Simulation summary

SnAlGa5 (P4/mmm), neutral Ga on the Sn site, supercell size: 28 atoms by r2SCAN meta-GGA => mean radial displacement of the defect's first coordination shell (positive outward) -0.092 Å, maximum change in position of a host atom 0.096 Å
Y5S7 (C2/m), Se substituting for S (site 2 of 4), 1 in 21 by r2SCAN meta-GGA => cell parameter a 12.88 Å, unit cell dimension b 3.812 Å, c 11.64 Å, ⟨d⟩ from the doped site to its 4 NNs 2.805 Å, lattice volume change on a per-atom basis 0.638 %